DFT results

At the DFT-PBEsol level, a Ga substitutional on Ni (Ga_Ni) (site 5 of 5) in MnFe₂Pt₂Ni₅ (P4mm, no. 99) (5% Ga) shows a unit-cell parameter a of 2.616 Å, a c-axis lattice parameter of 17.46 Å, a mean dopant-site bond length (CN = 12) of 2.604 Å and a relative variation of the volume per atom of 0.643 %.
According to DFT (r2SCAN), Zr8Bi (I4/mmm) has a unit-cell parameter a of 9.915 Å, a c-axis lattice parameter of 4.276 Å, a ρ of 7.417 g/cc, an average nearest-neighbour interatomic distance of 3.136 Å and a shortest interatomic distance of 3.110 Å.